Simulation summary

rev-vdW-DF2 gives the band of the rock of NH2 bonded to Si (the higher in wavenumber of 2 such; 4 modes per cell) at the reacting site after the step N-H* + MoCl5 → N-MoCl4* + HCl on (0001)-oriented β-Si₃N₄ with 6.0 NH₂ and 6.0 NH surface species per nm² (cell area 1.5 nm²) (remark: such values missed their lab check in r2SCAN+rVV10; the product may have lower forms) a harmonic wavenumber (intensity-weighted mean) of 877 cm-1. RPBE at r2SCAN's lattice gives Mg on Hf's site in monoclinic HfO2 (space group P21/c) (charge 0, C1 symmetry, local vibrational mode: the only one, mainly a stretch of O-O) (remark: its lab check passed, but had no case like this; may lie within the host's longitudinal optical band) a harmonic wavenumber of 826 cm-1. r2SCAN gives O in an interstitial position adjacent to substitutional S in diamond-cubic Ge (at the measured lattice, charge 0, C1 symmetry, local vibrational mode: the highest of 4, an asymmetric Ge-O-Ge stretch) a harmonic wavenumber of 828 cm-1, a harmonic wavenumber (64-site cell, one k-point) of 841 cm-1 and a harmonic wavenumber (¹⁸O in place of ¹⁶O at the defect's O) of 785 cm-1. PBEsol gives the band of the Si-O stretch of O bonded to Hf and Si (mixed with the symmetric Hf-O stretch of O bonded to Hf and Si; the higher in wavenumber of 2 such; one mode per cell) at the reacting site after the step Hf-O-H* + SiCl4 → Hf-O-SiCl3* + HCl (earlier: HfCl4 binds at O-H and loses Cl as HCl, then H2O replaces the grafted group's Cl with OH, releasing HCl (three times)) on α-cristobalite SiO₂(101) with a single-silanol density of 4.9 nm⁻² (cell area 1.6 nm²) (remark: such values missed their lab check in r2SCAN+rVV10; the product may have lower forms) a harmonic wavenumber of 1064 cm-1. r2SCAN+rVV10 gives the band of the Al-O stretch of O bonded to Al and Mo (mixed with the Mo-O stretch of O bonded to Al and Mo; motion of the slab's own bonds; one mode per cell) at the reacting site after the step MoO2Cl2 → MoO2Cl* + Cl* on bare AlN(10-10) (cell area 0.9 nm²) (remark: the product may have lower forms) a harmonic wavenumber of 668 cm-1. PBEsol predicts that the band of the Al-O stretch of OH bonded to Al (mixed with the motion of the slab's own bonds; 7 modes per cell) on hydroxylated (0001) surface of α-Al₂O₃ at OH coverages of 5.1 nm⁻² (terminal) and 5.1 nm⁻² (bridging) (cell area 1.4 nm²) (remark: such values missed their lab check in r2SCAN+rVV10) has a harmonic wavenumber (intensity-weighted mean) of 851 cm-1. ωB97X-D3(BJ) gives gaseous GeHCl (name: chlorogermylene) a harmonic wavenumber (mode 1 of 3 in ascending order) of 414 cm-1, a harmonic wavenumber (mode 2 of 3 in ascending order) of 752 cm-1 and a harmonic wavenumber (mode 3 of 3 in ascending order) of 1951 cm-1. r2SCAN+rVV10 predicts that the band of the Si-H stretch of SiH bonded to two Cl and Si (one mode per cell) at the reacting site after the step SiH2Cl2(g) → SiHCl2* + H* (at two neighbouring top atoms (bare Si and bare Si)) on Si(111) surface with all other sites capped by H (cell area 1.2 nm²) (remark: the product may have lower forms) has a harmonic wavenumber of 2221 cm-1, an anharmonic wavenumber (Morse estimate) of 2142 cm-1 and a harmonic wavenumber with D in place of H of 1598 cm-1. PBEsol gives the band of the rock of SiH3 bonded to Si (mixed with the motion of the slab's own bonds; 4 modes per cell) at the reacting site after the step Si2H6(g) → SiH3* + SiH3* (at the two atoms of one dimer (bare Si and bare Si)) on otherwise H-terminated Si₀.₂₅Ge₀.₇₅(001)-(2×1) (cell area 2.5 nm²) (remark: the product may have lower forms) a harmonic wavenumber (intensity-weighted mean) of 486 cm-1. PBEsol gives the band of the C-H stretch of CH bonded to three C (mixed with the motion of the slab's own bonds; 16 modes per cell) on diamond(100)-(2×1), with one H on each dimer atom (cell area 1.0 nm²) a harmonic wavenumber (intensity-weighted mean) of 2957 cm-1. ωB97X-D3(BJ) gives gaseous VO2⁺ (singlet, cation of: vanadium dioxide) a harmonic wavenumber (mode 1 of 3 in ascending order) of 467 cm-1, a harmonic wavenumber (mode 2 of 3 in ascending order) of 1161 cm-1 and a harmonic wavenumber (mode 3 of 3 in ascending order) of 1211 cm-1. rev-vdW-DF2 gives the band of the O-H stretch of OH bonded to two Ta (the lower in wavenumber of 2 such; one mode per cell) on amorphous Ta2O5 with 4.7 OH per nm² (1.3 nm² cell) (remark: such values missed their lab check in r2SCAN+rVV10; one small patch, and a learned potential made the glass) a harmonic wavenumber of 3612 cm-1. r2SCAN+rVV10 predicts that the band of the bend of SiH bonded to three C (2 modes per cell) at the reacting site before the step SiH3(g) + H* → SiH4(g) (at a surface Si atom) on H-covered 4H-SiC(0001) (cell area 1.0 nm²) (remark: less sure, as it couples to atoms that were held) has a harmonic wavenumber (intensity-weighted mean) of 789 cm-1 and a harmonic wavenumber with D in place of H of 593 cm-1. RPBE at r2SCAN's lattice predicts that interstitial F next to interstitial H in wurtzite GaN (space group P63mc) (charge 0, Cs symmetry, local vibrational mode: the highest of 8, mainly a stretch of N-H) has a harmonic wavenumber of 3482 cm-1. r2SCAN+rVV10 predicts that the band of the O-H stretch of OH bonded to three Mg (6 modes per cell) at the reacting site before the step O-H* + MoO2Cl2 → O-MoO2Cl* + HCl on hydroxylated MgO(111), with 13.1 bridging OH per nm² (cell area 0.9 nm²) (remark: such values missed their lab check in r2SCAN+rVV10) has a harmonic wavenumber (intensity-weighted mean) of 3903 cm-1, an anharmonic wavenumber (Morse estimate) of 3715 cm-1 and a harmonic wavenumber with D in place of H of 2842 cm-1. ωB97X-D3(BJ) gives gaseous SrH2 (name: strontium dihydride) a harmonic wavenumber (mode 1 of 3 in ascending order) of 284 cm-1, a harmonic wavenumber (mode 2 of 3 in ascending order) of 1165 cm-1 and a harmonic wavenumber (mode 3 of 3 in ascending order) of 1238 cm-1.